Simulation summary

orthorhombic NiVAs (space group Pnma, no. 62), +3% uniaxial strain along [100]
functional: PBEsol+DMFT
calculated band gap: 0.00 eV